{"compound": "Ti3SiO", "space_group": "#63", "method": "r2SCAN meta-GGA", "density of states within about 0.2 eV of the Fermi level [states/eV per atom]": 0.400}